First-principles data

Al2Pt(331) surface (space group No. 225), outer planes as cut: Al/Al/Pt/Al at depths of 0.0/0.7/1.0/1.4 Å by RPBE//rev-vdW-DF2 (remark: not checked against measurements; the surface reconstructs far from this termination) -> γ_surf (at mid-range chemical potentials) 1.13 J m-2
unsupported (010) nanosheet comprising 6 cationic layers of m-Hf0.5Zr0.5O2 (P21/c), 2 NH3 adsorbed on each side of the slab per 27 Å² cell, alternating Hf and Zr cation planes by r2SCAN on r2SCAN+rVV10 geometries (remark: not checked against measurements) -> γ_surf (mean of both faces, relative to the crystal and free NH3 at 0 K) 0.70 J m-2, E_form from bulk monoclinic P21/c and free molecular NH3 at 0 K 193.2 meV per cation, average adsorption energy E_ads per NH3 molecule, referenced to the clean slab (negative if favourable) -0.635 eV